{"compound": "Ba₂ZrTiO₆", "space_group": "P4mm", "system": "neutral Zr self-interstitial, 30 atoms per supercell", "method": "r²SCAN", "maximum displacement of a host atom from its unrelaxed position [angstrom]": 0.604}